vacancy-compensated, anion-doped Pca2₁ HfO2 with C on 3.12% of anion sites and 3.12% of O sites empty, stress-free, Hf32C2O60 cell, uniform polarization reversal with the polar and spacer layers swapping roles / PBEsol (remark: not checked against measurements; an electronic state is unsure) / energy difference between the reversed and initial states at fixed dopant positions 36.6 meV per formula unit / spontaneous polarization Ps (half the switched charge along c) 45.8 μC cm⁻²
vacancy-compensated, anion-doped Pca2₁ HfO2 with C on 1.56% of anion sites and 1.56% of O sites empty, stress-free, Hf32CO62 cell, uniform polarization reversal with the polar and spacer layers swapping roles / PBEsol (remark: not checked against measurements) / energy difference between the reversed and initial states at fixed dopant positions 12.9 meV per formula unit / spontaneous polarization Ps (half the switched charge along c) 49.9 μC cm⁻²